Calculated properties

We ran PBE on VCoSi in F-43m (under uniaxial strain of +3% in the [001] direction, other dimensions fixed) and found that its lowest zone-center optical phonon frequency (negative if imaginary) is 265.7 1/cm.